Computed values

M'-yttrium orthotantalate (space group P2/c), neutral point defect v_Y, 24-atom cell, from the pure elements
functional: PBE
remark: doubtful
formation enthalpy: 14.2 eV

3R-tungsten disulphide, isolated sheet, 2 layers
functional: vdW-DF
conduction band minimum below the vacuum level: 4.2 eV

ordered Mg0.5Hg0.5S(11-20) (space group R3m), 6.2 Å film
functional: HSE06@PBE
calculated electronic band gap: 2.7 eV

Cd2PI(11-20) (space group P3m1), 6.5 Å film
functional: PBEsol
surface formation energy: 0.3 J m⁻²